DFT results

Calculations on GeC₃ (No. 44) with LDA (remark: doubtful: it includes the strain energy of another functional's geometry) yield an energy of mixing from Ge and C in the P63/mmc structure of 649.7 meV/atom.